Simulation summary

Fe5Ir3(010) surface (space group Cmmm, #65) by r2SCAN -> surface energy 2.47 J/m^2
Mn5Co6Ge(01-12) surface (space group P-3m1, #164) by r2SCAN -> surface energy 2.49 J/m^2
anti-K2NiF4-type Ba4Bi2O(110) surface by r2SCAN+rVV10 -> surface energy 0.58 J/m^2
V2OsC (space group P63/mmc), (10-10) surface by r2SCAN -> surface energy 2.68 J/m^2